Computed values

compound	system	theory	remark	IS energy w.r.t. neutral DB + H2(g) + h⁺ at E_VBM(4H-SiC) [eV]	transition-state energy relative to the neutral dangling bond, gas-phase H2 and a hole at the 4H-SiC valence-band maximum [eV]	energy of the final state relative to the neutral dangling bond, gas-phase H2 and a hole at the 4H-SiC valence-band edge [eV]
near-interface Si dangling bond backed by three C, SiO2 on 4H-SiC(11-20)	0.8 Å into the 4H-SiC from interface 1, total charge +1, reaction: Si-H + H in a bond of the channel → bare Si + H2	r2SCAN	one path at one site in one model; the bonds that change differ from those named; the H2 is bound to the site; may include a change elsewhere in the stack; the same calculation in HSE06 missed its lab check	-1.62	-0.56	-1.34